Calculations on a neutral Al-on-P antisite (site 3 of 3) in Ga6AlP3As4 (Imm2) (28-atom cell) with PBEsol (remark: doubtful) yield a net spin moment of the cell of 0.307 μB and a largest spin moment on one atom of 0.053 μB.